Q: What does r2SCAN give for a (311) slab of ordered W0.25Mo0.75 (space group Fm-3m, no. 225)?
A: The surface energy per unit area is 3.48 J m-2.

Task: estimate the r2SCANh result for CdGa4As4S (space group R3m, no. 160).
Answer: average volume per atom 23.1 Å³ per atom

Task: estimate the r2SCAN result for marcasite-type ruthenium diantimonide.
Answer: bulk modulus B 126 GPa

Q: What does r2SCAN, with a core hole give for Cs2K2Cd3O5 (space group P-1, no. 2) (element: O)?
A: The mean O 1s core-level binding energy from core-hole calculations is 527.53 eV and the range of O 1s core-level binding energies across sites is 0.41 eV.

Q: What does Boltzmann equation in r2SCAN, with Cd's mass set to 24.3 give for chalcopyrite CdSiAs2 (space group I-42d) (temperature: 300, mass of: Cd, mass: 24.3)?
A: The r2SCAN Boltzmann-transport lattice thermal conductivity κ_lat at room temperature, averaged over x, y and z, with the mass of one element artificially changed is 16.65 W/(m·K), the phonon thermal conductivity κph in the highest-κ direction at room temperature, from the Boltzmann equation with r2SCAN and a modified mass for one element is 17.39 W/(m·K), the minimum over directions of the lattice thermal conductivity κl at room temperature from r2SCAN Boltzmann transport with mass substitution on one element is 15.18 W/(m·K), the ratio of κph along the most conductive direction to that along the least conductive at room temperature with one element assigned a different mass (Boltzmann transport, r²SCAN meta-GGA) is 1.15, the direction-averaged κL at room temperature without isotope scattering (r2SCAN phonon BTE, modified atomic mass for one element) is 16.75 W/(m·K) and the average phonon linewidth-to-frequency ratio at room temperature from the r2SCAN Boltzmann transport equation with the mass of one element modified is 0.66 %.

Q: What does r2SCAN give for a (201) slab of Zr8C2N3 (space group C2/m, no. 12)?
A: The surface energy per unit area is 2.17 J m-2.

Q: What does r2SCAN give for SrMg2(AsO4)2 (space group R-3, no. 148)?
A: The electronic part of the relative permittivity at the r²SCAN level is 3.01.

Task: estimate the r2SCAN result for Na2ZnSn3 (space group Cm, no. 8).
Answer: ΔHf -0.18 eV atom⁻¹

Q: What does the Bethe-Salpeter equation (on r2SCAN's bands) give for RbSF5 (space group Pnma, no. 62)?
A: The BSE-calculated electron–hole binding energy of the lowest-lying spin-singlet exciton is 2.790 eV, the E(S1) − E(T1) is 1230.1 meV, the first bright exciton's oscillator strength in its most strongly absorbed polarisation is 1.4 per nm³, the first bright exciton's total oscillator strength is 0.45 per nm³, the energy of the first non-dark singlet exciton relative to the lowest singlet is 31 meV and the energy offset ΔE of the lowest optically bright exciton from the lowest singlet state is 31 meV.

Q: What does perturbation theory (r2SCAN) give for CdAlSbTe (space group R3m, no. 160) (temperature: 600, bands: hse06, carriers: electrons, doping: 19)?
A: The electronic dielectric constant supplied to AMSET is 9.0.

Task: estimate the HSE06 result for ordered MgTe0.75Se0.25 (space group P-4m2, no. 115).
Answer: theoretical energy gap 3.05 eV

Task: estimate the Boltzmann equation in the hybrid HSE06 result for YTi2O5 (space group Pmn21, no. 31) (remark: without scattering by spins, k-mesh untested).
Answer: κL anisotropy (max/min) at room temperature from the HSE06 phonon BTE 1.62, smallest principal value of the HSE06 BTE lattice thermal conductivity tensor at room temperature 3.97 W/(m·K) and κl,avg (HSE06, T = 300 K) 4.91 W/(m·K)

Task: estimate the r2SCAN+U, with HSE06's ε∞ result for GaTiF6 (space group P-1).
Answer: maximum phonon frequency ω_max at Γ (with NAC) 691 cm⁻¹ and Δn(0) 0.374

Task: estimate the r2SCAN result for Lu2CdO4 (space group Pnma, no. 62).
Answer: bulk modulus B 86 GPa

Task: estimate the r2SCAN, of the electrons alone, at long wavelengths result for NaBiTe2 (space group I41/amd, no. 141).
Answer: birefringence 2.887 and refraction index 5.841

Q: What does r2SCAN+rVV10 give for La4GeSbTe2 (space group P2/m, no. 10)?
A: The rigidity modulus is 33 GPa and the Young's modulus (Y) is 84 GPa.